* amorphous phase of In-Ga-Zn-O with 1:3:6 cation stoichiometry, O atom (bonded to 4 Zn; 3.72 Å from the defect) at interstitial H (charge -1; as a hydroxyl; nearest metals Zn at 2.4 Å, Zn at 2.4 Å, In at 2.6 Å, Zn at 2.7 Å and Zn at 2.7 Å): LAK on r2SCAN geometries (remark: such values missed their lab check; a learned potential made the glass; metals trap two of the electrons, and in HSE06 such forms are almost never as stable as charge +1) quadrupole coupling C_Q of ¹⁷O 2.64 MHz
* methylated amorphous SiO2 (a model of SiOCH), with 2.8 Si-CH3 and 1.4 OH per nm², reaction [CO2]H* + RuO4 → [CO2]ORuO2(OH)* at a full inhibitor layer of HCOOH (bound by HCOOH + OH* → CHO2* + H2O; 1.4 per nm²), 1.45 nm² cell, gas at 10 Pa: transition-state theory on r2SCAN+rVV10 (remark: not checked against measurements; one patch of a glass that a learned potential made; the slab may have a lower form; with estimated vibrations) Arrhenius activation energy of the reaction from the adsorbed state (250 °C) 0.78 eV, log10 of the prefactor of the reaction from the adsorbed state in s⁻¹ (250 °C) 11.9, log10 of the rate constant of the reaction from the adsorbed state in s⁻¹ (250 °C) 4.3, log10 of the reverse rate constant in s⁻¹ (250 °C) -7.6, log10 of the reaction probability per collision (250 °C) -6.8
* clean (010) face of orthorhombic NiSi (Pnma, shortest axis b), C atom (bonded to 2 C and O, and to Ni of the surface) of intact adsorbed acetylacetone (enol), adsorbate coverage of 0.89 per nm²: r2SCAN ΔSCF on r2SCAN+rVV10 geometries (remark: not checked against measurements; the thin slab distorts; the surface is metastable, as it has a lower form) core-level C 1s binding-energy shift (relative to C bonded to O and 2 C in gaseous Hacac, 1.31, 1.38 and 1.49 Å from its heavy neighbours, after adding the adsorbate-free surface's work function) -1.93 eV, initial-state part of the C 1s shift (relative to C bonded to O and 2 C in gaseous Hacac, 1.31, 1.38 and 1.49 Å from its heavy neighbours, after adding the adsorbate-free surface's work function) 1.17 eV, final-state (screening) part of the C 1s shift (relative to C bonded to O and 2 C in gaseous Hacac, 1.31, 1.38 and 1.49 Å from its heavy neighbours, after adding the adsorbate-free surface's work function) -3.10 eV
* In adatom on a free-standing 1T-HfS2 monolayer with a nearest-neighbour S divacancy across the layer, one vacancy in the top and one in the bottom face: HSE06+rVV10 on r2SCAN+rVV10 geometries (remark: not checked against measurements; assumes that the spin changes freely) barrier to pass through the sheet from where it lands 1.43 eV
* a single Cu adatom on Cu(100) with Pd in a quarter of its top layer: RPBE (remark: not checked against measurements; the added element's arrangement is assumed) hopping diffusion barrier in the easiest direction 0.510 eV, barrier for exchange with a surface atom 0.847 eV
* triply charged cation [Cr(C3H4N2)(H2O)5]³⁺ in water, octahedral, quartet, ligand bound by 1 ring N, protonated at ring N; ligand, in any protonation state: pyrazole: B3LYP-D4/C-PCM with no outer waters O-H bond length of the most positive H 0.975 Å, zero-point energy 526.6 kJ/mol, coordination number of Cr 6
* 4H-SiC(000-1), with one H on each top C atom, etch step (*Si)3CH + H2O(g) → (*Si)3C(OH) + H2(g) (H2O replacing H), 0.98 nm² cell: HSE06-D3(BJ)//r2SCAN+rVV10 with a ωB97M-V cluster correction (remark: not checked against measurements; on the hexagonally stacked one of this polytype's two terraces) adsorption energy before reaction (negative if bound) -0.15 eV, reaction energy (from the separated reactants to the separated products) 1.51 eV, reaction energy (from the separated reactants to the adsorbed products, before desorption) 1.45 eV, desorption energy of the gaseous product 0.06 eV
* monoclinic hafnium dioxide, sulfur at the oxygen position, charge +3, spin 1/2, on the O site with 3 Hf at a mean 2.08 Å, about C1 symmetry, nucleus: Hf with 7 O at 2.02 to 2.24 Å and 1 S at 3.23 Å, 3.23 Å from the atom with the most spin: r2SCAN on HSE06 geometries (remark: this charge is never the stable one; the isotropic part lacks core polarization) isotropic ¹⁷⁷Hf hyperfine coupling a 8.28 MHz, axial ¹⁷⁷Hf hyperfine coupling b (A∥ = a + 2b) 1.07 MHz
* gas-phase reaction Hf(OMe)4 + H2S → Hf(OMe)3(SH) + MeOH: r2SCAN-D4//PBE0-D3(BJ) (remark: not checked against measurements; the saddle lies below the separated products; the barrier from the reactants' complex may be much higher) activation enthalpy at 298 K (one step, from separated reactants) -1.4 kJ/mol
* SiMe3(OEt) adsorbed on amorphous Si2N2O with 1.7 NH2, 3.4 OH and 3.4 NH per nm², intact molecule, surface coverage 0.85 nm^-2: r2SCAN+rVV10 (remark: one small patch, and a learned potential made the glass; the surface is metastable, as it has a lower form) shortest hydrogen bond (O-H···O, from the surface's H to the acceptor) 1.96 Å, largest change in Si-O bond length on adsorption 0.022 Å, largest change in C-O bond length on adsorption 0.019 Å, largest change in Si-C bond length on adsorption -0.011 Å
* fourth intermediate in the aqueous cleavage of the Si-Sn bond of Si(OH)3-SnH3 (a cluster model of SiGeSn) by water, 3 further explicit waters, in pure water, associative path; at this point: with the bond broken and a new group on the center: B3LYP-D4/C-PCM Si-Sn distance (bond to the leaving group) 4.642 Å
* free-standing Al2O3(001) (θ parent phase, C2/m, thickness of 6 cation layers), indexing cell 11.8 × 2.9 × 5.6 Å, surface cell 2×1, HF coverage per face: 3 per 34 Å²: r2SCAN on r2SCAN+rVV10 geometries (remark: not checked against measurements; some molecules are loosely bound and turn easily; sensitive to the arrangement of H) magnitude of the difference between its faces' vacuum levels 0.01 eV
* BN* + * → B* + N* on Si-terminated TaSi2(10-12), with * a surface site: r2SCAN+rVV10//rev-vdW-DF2 (remark: not checked against measurements; the surface itself rearranges) reaction energy (each species adsorbed separately) -0.14 eV
* w-GaN:Sc with Sc at 16.7% of cation sites, (0001)-oriented film at -1% biaxial strain, single Ga40Sc8N48 special quasirandom structure, monodomain: GGA-PBEsol (remark: not checked against measurements) elastic constant C11 313 GPa, elastic constant C12 144 GPa, elastic constant C13 115 GPa, elastic constant C33 316 GPa, elastic constant C44 76 GPa
* amorphous In-Ga-Zn oxide (In:Ga:Zn = 1:3:2), O atom (bonded to 2 Ga and 1 Zn; 3.37 Å from the defect) at an O vacancy holding one H (charge -1; as H on metal; the missing O was bonded to 1 In, 1 Ga and 2 Zn; nearest metals Ga at 1.5 Å, Zn at 1.9 Å, Zn at 2.6 Å, In at 2.7 Å and Ga at 3.6 Å): HSE06 on r2SCAN geometries (remark: such values missed their lab check; a learned potential made the glass; it may ionize in a larger cell; metals trap two of the electrons, and in HSE06 such forms are almost never as stable as charge +1) quadrupole coupling C_Q of ¹⁷O 5.90 MHz
* polar orthorhombic ZrO2 (space group Pca2_1) with 3.12% of the cations replaced by Ga and 1.56% of the anions replaced by F, zero external stress, one special quasi-random Zr31GaO63F cell, domain-wall-free switching with interchange of the spacer and polar layers: LDA (remark: not checked against measurements) energy of the reversed state relative to the start, with the dopants left in place 16.2 meV per formula unit, spontaneous polarization (half the charge switched along c) 53.3 μC/cm²
* [Co(P2O7)(H2O)4]²⁻ dianion in the aqueous phase, octahedral, quartet, ligand bound by 2 phosphoryl O; ligand, in any protonation state: pyrophosphate: ωB97M-V/SMD//B3LYP-D4 with no outer waters HOMO energy -9.148 eV, LUMO energy (may be a diffuse state) 0.697 eV, continuum solvation energy -1080.0 kJ/mol, dipole moment (about the center of mass) 31.02 D
* exit-channel complex of the gas-phase SnCl2 + Si2H6 → SnHCl + SiH3SiH2Cl ligand exchange, in the singlet electronic state: ωB97X-D3(BJ) entropy at 298 K and 1 bar relative to the separated reactants -150.4 J/(mol K), total Hirshfeld charge on the first reactant's atoms -0.01 e
* a free-standing (-111) film of 5 cation layers cut from monoclinic (P21/c) Hf0.5Zr0.5O2, Hf and Zr in alternate planes, with 5 H2O taken up on each face per 44 Å² cell: r2SCAN on r2SCAN+rVV10 geometries (remark: the same calculation in r2SCAN+rVV10 missed its lab check) surface energy (mean of both faces, relative to the crystal and free H2O at 0 K) -0.68 J/m², energy change from the bare film (per H2O taken up, negative if favorable) -1.027 eV
* zinc-blende aluminium arsenide [F-43m, #216], bromine at the arsenic position: DD-RSH-CAM (remark: a charge may not be stable) transition level above valence band (+2/+1) 1.70 eV, transition level below conduction band (+2/+1) 0.53 eV, transition level above valence band (+1/0) 1.88 eV, transition level below conduction band (+1/0) 0.35 eV
* substitutional H on an O site (H_O) in amorphous InGaZnO4 quenched at 270 K/ps, avg. over sites: HSE (remark: a learned potential made the glass; not checked against measurements; the RPA puts such levels lower in energy; leaves out sites that trap nothing, so probably too deep for the whole film; some of its traps are shallow in r2SCAN, and may ionise in a larger cell) transition level below conduction band (+1/-1) -0.58 eV, transition level below conduction band (+1/-1, after any downhill hop at each charge) -0.72 eV
* single La impurity in hydrogenated a-SiC with 42% H, averaged over the lowest-energy site in each cell: PBEsol on r2SCAN geometries (remark: not checked against measurements; the glass is a bond-switching model; charge or spin leaves the guest in some cells) transition level above valence band (+1/0) 1.89 eV
* reaction Ru(CH2CHCH2)2(cod)(g) + 28 O3(g) → Ru(s) + 14 CO2(g) + 11 H2(g) + 28 O2(g), cod: 1,5-cyclooctadiene: CCSD(T) with measured sublimation enthalpies reaction enthalpy at 298 K -100.94 eV
* wurtzite GaN with Yb on 4.17% of the cation sites, stress-free, one quasi-random Ga46Yb2N48 cell, single domain: HSE (remark: not checked against measurements) piezoelectric constant e33 0.87 C/m², piezoelectric constant e31 -0.44 C/m², piezoelectric constant e15 -0.30 C/m², piezoelectric constant e31,f of a clamped film -0.68 C/m²